DFT results

reaction 3 RhCl(PF3)2(g) + 11 SiH3Cl(g) → Rh3Si4(s) + 6 PF3(g) + 7 SiCl2(g) + 33/2 H2(g)
functional: r2SCAN+rVV10//rev-vdW-DF2
remark: this method missed its lab check, putting depositions too far uphill
ΔE_elec of reaction: 4.48 eV
Δ_rG at 200 °C, p_i = 1 bar for every gas: -5.87 eV
Δ_rG at 300 °C, p_i = 1 bar for every gas: -7.77 eV
Δ_rG at 400 °C, p_i = 1 bar for every gas: -9.68 eV

Bi-doped Si3Ge (P-4m2, 2.08% of Ge sites substituted, 2.5×10²⁰ cm⁻³), ordered alloy, periodic array of neutral dopants, at the undoped r2SCAN lattice, no spin-orbit coupling
functional: r2SCAN meta-GGA
remark: not checked against measurements; the sampled k-points may miss some valleys
Fermi energy above the conduction band edge for jellium doping of the pure host to the same electron density: 0.252 eV

vacancy V_Mo in free-standing ML 2H-MoS2 (2% tensile biaxial strain)
functional: r2SCAN+rVV10
remark: such values missed their lab check
(−1/−2) double acceptor level above the valence band: 1.67 eV
(−1/−2) double acceptor level below the conduction band: -0.38 eV
charge-state transition energy E(-1/-2) on the absolute vacuum scale: -4.34 eV

CH2C(O)CHC(CH)O/Ru(10-11) adsorption system
functional: r2SCAN+rVV10//rev-vdW-DF2
remark: the same calculation in rev-vdW-DF2 missed its lab check
E_form (ref. CH4(g), H2O(g), H2(g)): 4.46 eV

V_O in low-density a-InGaZnO4 (5.53 g/cm³), 168-atom sample no. 6, Fermi level at the conduction band minimum, against ½O2
functional: r2SCAN meta-GGA
remark: a learned potential made the glass; not checked against measurements
formation energy at the most stable site in charge state 0: 2.45 eV

CH2C(C)CH2* on Al-terminated θ-CuAl2(001)
functional: rev-vdW-DF2
remark: the surface itself rearranges
net charge of the adsorbed species by Bader analysis: -2.85 e
adsorption-induced work function change at a coverage of one adsorbate per 1.46 nm²: 0.02 eV
upper end of the adsorbate's harmonic vibrational spectrum: 3090 cm^-1

C5H5 overlayer on Al-terminated Al3Ta(110), 1.4 nm² cell
functional: rev-vdW-DF2
surface work function at 0.7 adsorbates/nm²: 4.04 eV
average QTAIM (Bader) charge per adsorbate at 0.7 nm⁻²: -0.76 e
surface work function at 1.4 adsorbates/nm²: 4.11 eV
average QTAIM (Bader) charge per adsorbate at 1.4 nm⁻²: -0.76 e
surface work function at 2.2 adsorbates/nm²: 4.20 eV
average QTAIM (Bader) charge per adsorbate at 2.2 nm⁻²: -0.76 e

cubic Pt (Fm-3m, cubic), N in an interstitial site at the intrinsic (111) stacking fault
functional: PBEsol on r2SCAN geometries
remark: not checked against measurements
ΔE_seg, most favourable site in the fault, negative values favouring segregation: -0.192 eV

orthorhombic Pca2₁ HfO2 with Si on 12.5% of cation sites, the dopants ordered in consecutive neighbouring cation planes perpendicular to the polar phase's a axis, stress-free, Hf28Si4O64 cell
functional: r2SCAN meta-GGA
remark: not checked against measurements
lattice parameter a: 5.194 angstrom
lattice constant b: 4.983 angstrom
cell length c: 5.036 angstrom

LaAuAl (Pnma), r2SCAN structure, axes b < c < a
functional: r2SCAN + Boltzmann transport with a constant relaxation time
remark: this method missed its lab check on Hall coefficients for a constant mean free path
ordinary Hall coefficient for B ∥ a and ω_cτ ≪ 1 at 295 K (R_H < 0 for electrons): 3.60 ×10⁻¹⁰ m³/C
low-field Hall coefficient R_0 for H ∥ b at T = 295 K: -3.19 ×10⁻¹⁰ m³/C
R_H (ordinary, B → 0, B ∥ c, T = 295 K, negative if electron-like): 2.07 ×10⁻¹⁰ m³/C
directionally averaged low-field Hall coefficient R_0 at T = 295 K: 0.826 ×10⁻¹⁰ m³/C

gaseous AlH(SMe), name: hydrido(methanethiolato)aluminium
functional: binary-encounter-Bethe (BEB) theory on Hartree-Fock orbitals with an ωB97M-V threshold
remark: not checked against measurements
Maxwellian electron-impact ionization rate coefficient at T_e = 2 eV: 7.9e-16 m³/s
Maxwellian electron-impact ionization rate coefficient at T_e = 3 eV: 4.6e-15 m³/s
Maxwellian electron-impact ionization rate coefficient at T_e = 5 eV: 2.3e-14 m³/s
Maxwellian electron-impact ionization rate coefficient at T_e = 10 eV: 9.4e-14 m³/s

ScF3(100), fivefold site, reaction Sc(acac)* + 2 F* → Sc vacancy + ScF2(acac)(g) at a top Sc atom (originally bonded to 5 F), 1.62 nm² cell
functional: RPBE//r2SCAN+rVV10
remark: not checked against measurements; the vacancy's form may be peculiar to r2SCAN+rVV10
ΔE_des of the etch product: 4.12 eV

atomic H adsorbed on Mo(321) precovered with 10.8 H per nm², 1.67 nm² cell
functional: rev-vdW-DF2
shortest H–Mo bond length between adsorbate and surface: 1.88 angstrom

single Cu adatom at a close-packed step of fcc Co(100)
functional: transition-state theory on r2SCAN+rVV10 with RPBE's prefactor
remark: this method missed its lab check on barriers
interlayer mass-transport rate per path, hopping mechanism, downward, at 25 °C: 43 s⁻¹
interlayer mass-transport rate per path, hopping mechanism, downward, at 100 °C: 6400 s⁻¹
interlayer mass-transport rate per path, hopping mechanism, downward, at 250 °C: 1.9e+06 s⁻¹
interlayer mass-transport rate per path, hopping mechanism, downward, at 400 °C: 4.5e+07 s⁻¹

anatase TiO2 (I41/amd), vacancy of O next to interstitial H, charge +1
functional: r2SCAN meta-GGA
remark: the H fills the vacancy
Ti Bader charge (mean of 2 atoms, 2.0 Å from defect centre): 2.26 e
Q_Ti (Bader, single atom at r = 2.1 Å from the defect centre): 2.28 e
O Bader charge (mean of 2 atoms, 2.4 Å from defect centre): -1.17 e
O Bader charge (mean of 4 atoms, 2.7 Å from defect centre): -1.17 e
O Bader charge (mean of 2 atoms, 3.0 Å from defect centre): -1.17 e
O Bader charge (mean of 2 atoms, 3.1 Å from defect centre): -1.16 e

alpha-Al2O3 (R-3c, rhombohedral), As_Al, in its lowest form at each charge
functional: r2SCAN meta-GGA
remark: not checked against measurements
Ω_rel at q = 0: 9.4 Å³
rate of change of formation energy with (001) in-plane biaxial tensile strain at charge 0: -278 meV/%
strain coefficient of the formation energy for uniaxial stress along [100], tension positive, charge state q = 0: -98 meV/%